Relaxed structures from a DFT study of randomly placed In atoms on Si sites in CoSi2 (Fm-3m); 2.9 per 100 lattice sites, or 4% of the Si sites

They can include metastable forms, forms that only their symmetry keeps from distorting, and reference structures, such as a clean host or a free molecule. Many lattices were held, and may come from another functional. Learned potentials proposed many of the starting structures, and made any amorphous part.

A periodic cell (69 Co, 6 In and 132 Si atoms), relaxed in PBEsol with the lattice free:
207
Lattice="5.3152 -8.0153 8.1185 -10.6653 -8.04 -2.7073 7.9346 -7.9767 -10.7609" pbc="T T T"
Si -1.427 -14.742 -12.067
Co 2.658 -13.22 -10.93
Co -0.124 -16.145 -10.832
Co -2.714 -13.378 -10.711
Co 5.333 -10.644 -10.747
Si 1.275 -17.475 -9.452
Si -1.38 -17.395 -9.395
In 1.314 -14.752 -9.388
Si -4.044 -14.717 -9.398
Si -1.427 -14.712 -9.397
In 4.049 -14.717 -9.436
Si -1.377 -12.029 -9.375
Si 1.304 -11.966 -9.407
Si 3.993 -11.952 -9.412
Si 3.98 -9.334 -9.393
Si 6.641 -9.333 -9.387
Co -2.709 -16.047 -8.064
Co -5.373 -13.372 -8.085
Co -2.718 -10.673 -8.063
Co 2.649 -10.679 -8.06
Co -0.023 -18.712 -8.044
Co -0.079 -13.307 -7.977
Co 5.384 -13.276 -7.966
Co 7.966 -10.68 -8.045
Co 5.316 -8.008 -8.042
Co 2.754 -16.329 -7.926
Si -6.72 -12.022 -6.764
Si -4.049 -12.032 -6.751
Si -1.36 -9.362 -6.752
Si 1.268 -20.027 -6.656
Si -1.377 -17.361 -6.727
Si -4.054 -14.7 -6.748
Si -1.376 -14.711 -6.721
Si 1.328 -14.748 -6.652
Si -1.408 -12.007 -6.717
Si 1.324 -12.021 -6.726
Si 3.965 -12.005 -6.699
Si 6.666 -11.982 -6.662
Si 9.285 -11.993 -6.685
Si -4.065 -9.351 -6.748
Si 1.307 -9.346 -6.74
Si 3.973 -9.342 -6.727
Si 6.632 -9.335 -6.71
Si 3.965 -6.661 -6.725
Si 3.813 -20.038 -6.635
Si 1.263 -17.42 -6.634
Si 3.993 -14.713 -6.629
Si 6.607 -14.63 -6.593
Si 3.968 -17.358 -6.402
Co -0.054 -16.043 -5.37
Co -2.737 -13.379 -5.415
Co 2.636 -13.362 -5.374
Co -5.397 -10.697 -5.432
Co -0.025 -10.688 -5.414
Co 5.293 -10.664 -5.378
Co -2.698 -8.03 -5.415
Co 2.642 -7.999 -5.409
Co 7.973 -13.319 -5.303
Co 2.577 -18.705 -5.233
Co 5.299 -15.979 -5.211
Si -4.052 -14.707 -4.058
Si -1.434 -14.717 -4.069
Si -4.085 -12.052 -4.106
Si -1.365 -12.056 -4.115
Si -6.701 -12.049 -4.084
Si 1.295 -12.014 -4.09
Si -9.346 -9.389 -4.059
Si -6.708 -9.376 -4.072
Si -4.048 -9.37 -4.111
Si -1.365 -9.353 -4.133
Si 1.322 -9.35 -4.095
Si 3.979 -9.295 -4.073
Si 6.585 -9.3 -4.051
Si -4.011 -6.704 -4.053
Si -1.367 -6.669 -4.095
Si 3.96 -6.664 -4.053
Si 1.323 -6.638 -4.09
Si 1.302 -3.992 -4.051
Si 6.549 -19.98 -3.961
Si -1.392 -17.296 -4.003
Si 1.259 -17.329 -3.96
Si 1.282 -14.696 -4.026
Si 9.279 -14.667 -3.962
Si 11.974 -14.681 -4.005
Si 3.929 -14.645 -3.96
Si 3.967 -12.006 -4.033
Si 6.602 -11.985 -4.008
Si 9.3 -11.988 -4.034
Si 1.324 -20.064 -3.93
Si 3.922 -20.037 -3.915
Si 3.939 -17.351 -3.905
Si 6.61 -17.333 -3.903
Si 9.321 -17.295 -3.944
Si 6.662 -14.653 -3.943
Co -0.149 -13.435 -2.758
Co -2.723 -10.732 -2.833
Co 2.707 -10.58 -2.757
Co -0.004 -7.983 -2.814
Co -2.754 -16.023 -2.677
Co -5.392 -13.39 -2.741
Co 10.694 -13.416 -2.684
Co 5.291 -13.332 -2.661
Co -8.027 -10.735 -2.74
Co 7.867 -10.571 -2.737
Co -5.34 -8.066 -2.71
Co 5.278 -7.976 -2.694
Co -2.649 -5.347 -2.716
Co 2.636 -5.325 -2.727
Co 5.25 -18.687 -2.596
Co 2.607 -15.993 -2.643
Co 7.96 -16.008 -2.598
Co 0.004 -18.611 -2.546
Si -1.359 -9.366 -1.651
Si -4.069 -14.684 -1.351
Si -6.717 -12.072 -1.396
Si -4.046 -12.063 -1.443
Si -1.496 -12.009 -1.383
Si -9.36 -9.426 -1.391
Si -6.686 -9.412 -1.409
Si -4.004 -9.41 -1.437
Si 1.287 -9.226 -1.377
Si -6.67 -6.726 -1.399
Si -3.953 -6.742 -1.442
Si -1.305 -6.674 -1.401
Si 1.311 -6.663 -1.408
Si 3.94 -6.657 -1.366
Si -3.918 -3.952 -1.364
Si -1.311 -4.019 -1.356
Si 1.312 -4.004 -1.375
Si 1.273 -20.032 -1.278
Si 6.626 -17.36 -1.279
Si -1.431 -17.345 -1.31
Si 1.31 -17.33 -1.271
Si 3.926 -17.35 -1.28
Si -1.417 -14.703 -1.338
Si 1.25 -14.726 -1.313
Si 3.998 -14.713 -1.335
Si 6.6 -14.678 -1.29
Si 9.293 -14.738 -1.259
Si 11.95 -14.684 -1.264
In 1.228 -11.955 -1.347
Si 3.998 -11.982 -1.322
Si 6.55 -11.988 -1.302
In 9.268 -11.984 -1.289
Si 3.962 -9.306 -1.335
Si 6.594 -9.3 -1.329
Co -5.356 -10.76 -0.111
Co -2.475 -8.208 -0.143
Co -0.094 -16.033 0.018
Co 5.285 -16.043 0.04
Co 2.751 -13.462 0.026
Co -2.751 -13.347 0.002
Co 5.281 -10.62 0.031
Co -0.323 -10.376 0.016
Co 2.617 -7.967 -0.002
Co 0.015 -5.357 -0.024
Co 0.001 -0.025 0.003
Co 7.853 -13.409 0.13
Si -4.025 -9.455 1.134
Si 1.301 -14.773 1.328
Si -1.449 -14.726 1.33
Si -6.669 -12.066 1.318
Si -1.535 -11.937 1.301
Si -1.216 -6.678 1.35
Si 3.974 -6.666 1.348
Si 1.334 -4.023 1.336
Si -1.405 -17.376 1.359
Si -4.045 -14.706 1.36
Si 3.978 -14.717 1.404
Si 6.583 -14.719 1.412
Si -4.08 -12.028 1.353
In 1.211 -11.956 1.403
Si 4.009 -11.986 1.373
Si 6.593 -11.98 1.389
Si 3.958 -9.286 1.36
Si 6.609 -9.316 1.381
Si 1.294 -9.225 1.383
Si 1.323 -6.653 1.388
Si -1.302 -4.014 1.355
Si 9.265 -12.006 1.466
Si -1.421 -9.263 1.583
Co -2.746 -16.056 2.707
Co -0.093 -13.579 2.7
Co -5.355 -13.358 2.704
Co 5.279 -13.334 2.726
Co 7.917 -10.654 2.73
Co -2.928 -10.522 2.728
Co 5.293 -7.971 2.719
Co 2.652 -5.338 2.707
Co 2.707 -10.557 2.781
Co -0.008 -7.964 2.802
Si -1.419 -14.806 4.098
Si -4.049 -14.721 4.065
In -1.385 -11.991 4.051
Si 1.388 -11.973 4.145
Si 3.978 -11.986 4.067
Si 1.341 -9.292 4.117
Si 4.015 -9.304 4.103
Si 6.603 -9.327 4.065
Si 1.358 -6.655 4.103
Si 3.976 -6.651 4.071
Si -1.335 -9.251 4.155
Co 5.307 -10.677 5.423
Co 2.687 -7.985 5.441
Co -2.794 -13.452 5.505
Co 0.062 -10.585 5.508
Si 3.993 -9.347 6.773

A periodic cell (69 Co, 6 In and 132 Si atoms), relaxed in PBEsol with the lattice free:
207
Lattice="8.0428 8.0418 -5.3673 -10.7015 8.0276 -2.6715 -0.0067 8.0291 13.3892" pbc="T T T"
Si -4.018 14.715 -6.675
Si -1.362 14.759 -6.59
Co 7.959 8.09 -5.284
Co -0.016 10.67 -5.328
Co -2.684 13.386 -5.337
Si 3.957 11.985 -4.051
Si 4.041 6.707 -4.029
Si 1.324 9.342 -4.009
Si -3.981 9.359 -4.005
Si -1.347 9.36 -3.996
Si 4.014 9.368 -4.025
Si 6.677 9.409 -3.986
Si -3.938 12.046 -3.994
Si -1.338 12.032 -4.013
Si 1.331 12.034 -4.013
In -6.665 12.057 -4.016
Si -3.996 14.749 -4.011
Si -1.33 14.732 -4.009
Si 1.337 14.716 -4.02
Co 2.616 5.455 -2.765
Co -0.016 8.03 -2.664
Co 5.367 8.053 -2.688
Co -2.665 10.706 -2.659
Co 2.647 10.674 -2.69
Co -0.007 13.37 -2.702
Co -2.649 16.078 -2.683
Co -5.312 8.047 -2.63
Co -8.068 10.634 -2.559
Co -5.253 13.485 -2.586
Si 4.011 9.368 -1.352
Si 1.32 12.024 -1.363
Si 4.004 11.961 -1.358
Si -1.336 14.718 -1.355
Si 1.265 14.721 -1.366
Si -1.318 17.411 -1.36
Si -4.01 4.022 -1.32
Si -1.334 4.031 -1.315
Si 1.319 4.065 -1.301
Si -6.663 6.73 -1.288
Si -4.009 6.688 -1.313
Si -1.328 6.705 -1.323
Si 1.342 6.719 -1.338
Si 4.033 6.774 -1.337
Si -9.389 9.339 -1.288
Si -6.664 9.363 -1.293
Si -3.997 9.394 -1.32
Si -1.337 9.374 -1.333
Si 1.323 9.365 -1.335
Si 6.709 9.369 -1.342
Si -6.665 12.072 -1.263
Si -3.983 12.059 -1.321
Si -1.333 12.053 -1.339
Si -3.96 14.778 -1.299
Si -4.01 17.388 -1.347
Co -2.681 2.683 0.009
Co -5.364 5.341 0.018
Co 0.029 5.377 0.016
Co -8.024 8.041 0.04
Co 2.687 8.047 -0.002
Co -2.671 8.055 0.002
Co -5.326 10.732 0.008
Co -0.005 10.717 -0.008
Co 5.35 10.683 -0.004
Co -2.647 13.403 0.004
Co -5.341 16.073 0.014
Co -0.002 16.058 -0.028
Co -2.678 18.716 -0.024
Co 2.585 13.284 0.062
Si -1.273 3.977 1.301
Si -4.016 6.7 1.268
Si -1.332 6.703 1.274
Si 1.361 6.715 1.337
Si 4.018 6.718 1.349
Si -6.71 9.428 1.309
Si -4.006 9.389 1.334
Si -1.338 9.393 1.327
Si 1.382 9.417 1.298
Si 4.022 9.372 1.348
Si -9.348 12.041 1.337
Si 4.014 12.024 1.323
Si 6.684 12.029 1.325
Si -6.686 12.052 1.343
Si -3.993 12.07 1.33
Si -1.329 12.058 1.332
Si -6.667 14.735 1.335
Si -4.005 14.72 1.333
Si -1.323 14.734 1.335
Si 1.321 14.721 1.325
Si -4.01 17.402 1.337
Si -1.368 17.357 1.288
Si 1.339 17.391 1.291
Si -1.323 20.059 1.291
Si 1.345 4.025 1.365
Si -9.362 9.374 1.36
Si 1.301 12.016 1.379
Si 4 14.73 1.396
Co -2.686 5.184 2.519
Co -5.432 8.116 2.587
Co 0.084 8.139 2.6
Co -0.058 18.644 2.581
Co -2.732 21.32 2.582
Co 0.014 2.671 2.692
Co 2.682 5.371 2.679
Co -8.024 10.717 2.677
Co -2.666 10.732 2.66
Co 2.694 10.717 2.681
Co -5.348 13.387 2.659
Co -0.002 13.399 2.677
Co 5.331 13.362 2.65
Co -2.677 16.058 2.663
Co 2.646 16.057 2.663
Si -1.348 3.928 4.024
In -4.059 6.682 4.022
In -1.304 6.695 4.016
Si 1.416 6.701 4.016
Si -6.711 9.367 4.011
Si 1.364 9.395 4.02
Si 4.024 9.38 4.01
Si -4.02 9.451 3.998
Si -1.326 9.463 4.015
Si 6.659 12 3.957
Si -6.684 12.054 3.985
Si -4.019 12.058 3.995
Si -1.325 12.067 4
Si 1.358 12.068 3.998
Si 4.015 12.052 4.018
Si -6.678 14.717 4
Si -4.007 14.721 3.981
Si -1.333 14.735 4
Si 1.33 14.719 4.02
Si 3.995 14.708 3.996
Si 6.691 14.653 3.986
Si 1.327 17.333 4.024
Si -6.678 17.409 4.001
Si -4.002 17.403 3.993
Si -1.342 17.372 4.006
Si -1.41 19.979 3.981
Si -4.019 20.06 4.019
Si -9.331 11.995 4.062
Co 2.699 8.045 5.343
Co -5.375 10.715 5.327
Co 5.358 10.711 5.345
Co 0.044 10.759 5.339
Co -7.996 13.371 5.349
Co -2.665 13.395 5.308
Co -5.331 16.059 5.302
Co 0.072 5.249 5.437
Co 2.678 13.396 5.351
Co 5.266 15.975 5.401
Co -0.01 16.058 5.365
Co -2.67 18.712 5.363
Co 2.752 18.665 5.448
Co -2.695 8.196 5.514
Co 0.014 21.419 5.597
Si -1.268 9.446 6.647
Si -6.682 12.039 6.633
Si -4.04 12.094 6.62
Si -9.338 14.702 6.624
Si -3.97 14.755 6.632
Si -6.639 17.429 6.616
Si 1.394 6.66 6.653
Si -4.102 9.421 6.735
Si 1.366 9.388 6.663
Si -1.338 12.074 6.664
Si 1.338 12.082 6.688
Si 4.026 12.056 6.664
Si -6.661 14.74 6.651
Si -1.346 14.723 6.676
Si 1.335 14.726 6.689
Si 3.982 14.691 6.733
Si 6.634 14.703 6.686
Si -3.974 17.35 6.657
Si -1.336 17.384 6.702
Si 1.33 17.382 6.714
Si 4.042 17.36 6.738
Si -1.361 20.044 6.737
Si -3.99 20.072 6.688
Si -1.346 6.675 6.763
Si 1.361 20.016 6.8
Co 0.1 7.976 7.942
Co -2.759 10.807 7.946
Co -7.929 16.144 7.949
Co 2.68 10.738 7.989
Co -0.015 13.403 8.011
Co 5.369 13.373 8.037
Co -5.259 13.48 7.955
Co -2.662 16.045 8.037
Co 2.669 16.053 8.044
Co -5.253 18.655 7.954
Si 4.018 12.049 9.3
Si 1.343 12.07 9.341
Si 1.285 14.758 9.344
Si -4.094 9.361 9.363
In -1.347 9.363 9.374
Si 1.413 9.406 9.351
In -6.704 12.057 9.374
Si -3.956 12.06 9.403
Si -1.337 12.131 9.375
In -9.349 14.705 9.372
Si -3.986 14.741 9.396
Si -1.341 14.726 9.382
Si -6.59 14.804 9.367
Si -6.66 17.355 9.402
Co 0.07 10.804 10.77
Co -2.677 13.401 10.752
Si -1.354 9.373 12.113
Si 1.341 9.436 12.062

A periodic cell (69 Co, 6 In and 132 Si atoms), relaxed in PBEsol with the lattice free:
207
Lattice="10.7184 -2.6889 8.0115 2.6725 13.4035 -0.0043 -5.366 2.6806 13.3589" pbc="T T T"
Co 2.68 13.392 0.001
Si 1.35 1.321 1.328
Si 1.358 4.023 1.334
Si 1.358 9.393 1.314
Si 4 12.048 1.33
Si 1.388 6.761 1.357
Co 2.676 -0.034 2.651
Co 0.019 2.654 2.654
Co 2.686 5.387 2.669
Co 5.331 8.043 2.684
Co 2.671 10.716 2.662
Si 1.342 4.027 3.921
Si -1.326 1.341 3.993
Si 1.343 1.31 3.978
Si 4.035 1.281 3.958
Si 4.01 4.048 3.995
Si 1.336 6.726 3.986
Si 3.998 6.721 4.011
Si 6.667 6.711 4.011
Si 1.344 9.399 4.003
Si 3.998 9.384 4
Si 6.681 9.364 4.01
Si 1.335 12.041 3.998
Si 6.679 12.047 3.99
Si 4.004 12.055 3.985
Co 2.757 2.602 5.234
Co -0.075 5.442 5.245
Co 5.36 -0.023 5.324
Co 7.943 2.783 5.264
Co 5.326 5.391 5.344
Co 8.036 8.023 5.324
Co 2.66 8.056 5.331
Co 5.332 10.717 5.316
Co 2.659 13.389 5.302
Co 0.004 10.727 5.354
Si 6.708 -1.361 6.645
Si 1.291 1.289 6.629
Si 9.398 6.71 6.649
Si 9.419 9.327 6.628
Si 6.691 9.378 6.629
Si 6.684 12.047 6.597
Si 4 12.054 6.645
Si -1.349 1.307 6.667
Si 4.015 1.327 6.651
Si 6.632 1.324 6.665
In 9.384 1.353 6.663
Si -1.4 4.03 6.679
In 1.329 4.003 6.667
Si 4.071 4.017 6.664
Si 6.678 4.047 6.668
Si 9.404 4.093 6.662
Si -1.311 6.672 6.725
Si 3.993 6.721 6.665
Si 6.692 6.709 6.653
Si 1.326 6.77 6.673
Si 1.326 9.384 6.677
Si 4 9.394 6.654
Si 1.337 12.071 6.658
Co 2.602 0.068 7.938
Co 8.113 10.632 7.903
Co 5.358 2.667 8.004
Co 8.055 5.376 7.977
Co -0.011 8.049 8.029
Co 10.758 8.023 7.977
Co 5.349 8.072 7.967
Co 2.663 10.73 7.978
Co 0.005 13.378 8.013
Co 7.974 -0.087 8.063
Co -0.112 2.6 8.089
Co 10.824 2.765 8.08
Co 2.72 5.432 8.085
Si 6.707 6.71 9.249
Si 9.393 -1.364 9.348
Si 6.71 1.337 9.345
Si 4.007 1.389 9.343
Si 3.951 3.961 9.317
Si 6.768 3.974 9.277
Si 9.405 4.053 9.324
Si 9.403 6.712 9.31
Si 4.03 6.763 9.289
Si 6.685 9.319 9.328
Si 1.294 9.437 9.314
Si 3.983 9.382 9.315
Si 9.446 9.397 9.285
Si 12.066 9.365 9.338
Si 1.322 12.044 9.341
In 6.695 12.049 9.344
Si 3.935 12.057 9.342
Si -1.38 1.295 9.393
Si 1.295 1.311 9.36
Si 9.413 1.32 9.39
Si -1.363 4.004 9.386
Si 1.301 4.015 9.422
Si -1.344 6.709 9.361
Si 1.304 6.697 9.365
Si -1.335 9.388 9.363
Si 9.423 12.016 9.378
Si -1.336 12.074 9.364
Co 5.366 5.211 10.499
Co 8.091 2.681 10.638
Co 2.567 8.137 10.617
Co 8.138 8.128 10.588
Co 2.623 2.649 10.694
Co -2.679 2.652 10.726
Co -0.038 5.357 10.702
Co 10.733 5.39 10.657
Co -2.666 8.058 10.689
Co 5.249 10.629 10.746
Co -0.016 10.741 10.69
Co 10.742 10.697 10.689
Co 2.634 13.373 10.696
Co 5.45 0.069 10.78
Si 1.293 1.314 12.024
Si 3.998 1.332 11.969
Si 9.392 1.321 11.995
Si 6.77 1.377 12.033
Si 4.002 3.943 12.004
Si -4.008 4.001 12.039
Si -1.357 4.009 12.037
Si 1.295 3.993 12.039
Si 6.759 3.981 11.967
Si 9.375 4.067 11.961
Si -3.947 6.705 12.02
Si -1.36 6.703 12.036
Si 1.238 6.705 12.034
In 3.968 6.684 12.029
In 6.725 6.722 12.024
Si 9.458 6.716 12.009
Si -1.343 9.398 12.022
Si 1.291 9.396 12.037
Si 9.399 9.384 12.023
Si 6.702 9.45 12.036
Si 3.933 12.012 12.012
Si 9.408 12.046 12.023
Si -1.343 12.07 12.023
Si 1.299 12.059 12.04
Si -1.352 14.732 12.038
Si 1.315 14.709 12.035
Si 3.943 9.427 12.096
Si 6.699 12.052 12.09
Co 8.069 -0.016 13.339
Co 5.456 2.767 13.309
Co -2.665 10.742 13.348
Co 5.243 13.306 13.29
Co -0.041 2.654 13.36
Co 8.135 5.295 13.444
Co -2.685 5.352 13.372
Co -0.034 8.055 13.371
Co 2.593 10.73 13.404
Co 8.077 10.719 13.361
Co -0.027 13.397 13.371
Co 2.557 5.266 13.454
Co 5.34 8.192 13.555
Si 1.25 1.318 14.705
In 4.013 1.331 14.699
Si 6.768 1.326 14.695
Si -1.367 4.003 14.688
Si 1.254 3.974 14.737
Si 6.724 4.032 14.727
Si 4.023 4.084 14.706
Si -1.369 6.716 14.69
Si 1.296 6.71 14.707
Si 9.391 6.717 14.715
Si -1.355 9.399 14.694
Si 1.285 9.376 14.719
Si 9.392 9.369 14.693
Si 3.978 12.044 14.712
Si 6.691 11.986 14.702
Si 9.419 12.042 14.681
Si -1.352 12.064 14.702
Si 1.289 12.069 14.72
Si 1.313 14.713 14.695
Si 3.988 6.707 14.791
Si 6.718 6.707 14.786
Si 3.926 9.434 14.755
Si 6.761 9.417 14.751
Co -0.061 5.372 16.014
Co 5.342 10.717 16.046
Co 2.648 13.379 16.048
Co 5.456 -0.113 16.089
Co 2.569 2.732 16.124
Co 8.047 2.674 16.057
Co 5.371 5.367 16.061
Co 2.627 8.05 16.053
Co 8.068 8.056 16.057
Si 4.014 4.017 17.308
Si 1.253 6.735 17.336
Si 1.321 1.299 17.378
Si 4.029 1.314 17.424
Si 6.747 1.276 17.353
Si 6.718 4.023 17.37
Si 1.273 4.068 17.381
Si 4.008 6.723 17.371
Si 6.72 6.707 17.38
Si 4.008 9.371 17.367
Si 6.705 9.391 17.37
Si 3.998 12.049 17.361
Si 6.707 12.036 17.369
Si 9.415 12.006 17.397
Co 5.459 2.593 18.631
Co 5.377 8.049 18.678
Co 8.044 10.712 18.707
Co 5.355 13.369 18.677
Si 4.023 1.26 20.035
Si 6.719 6.72 20.026
Si 6.716 9.365 20.02
Si 6.709 12.047 20.021
